At the r2SCAN+U level, CrP2O7 (space group P21) shows a N_v at 300 K of 6.1e+20 per cm³, a ΔE to next VB (same spin) of 0.00 eV and a magnitude of the VBM offset between spin channels of 0.41 eV.
At the r²SCAN level, TlCeF6 (space group Fm-3m) shows a N_v at 300 K of 5e+19 per cm³.